First-principles data

amorphous InGaZnO₄ generated with a cooling rate of 3 K/ps, Zn atom (bonded to 4 O; 3.35 Å from the defect) at an O vacancy holding one H (charge +1; as H on metal; the missing O was bonded to 2 In and 1 Zn; nearest metals Zn at 2.1 Å, In at 2.1 Å, In at 2.1 Å, Ga at 3.0 Å and Zn at 3.5 Å) / HSE06 on r²SCAN geometries (remark: such values missed their lab check; a learned potential made the glass) / C_Q(⁶⁷Zn): -24.0 MHz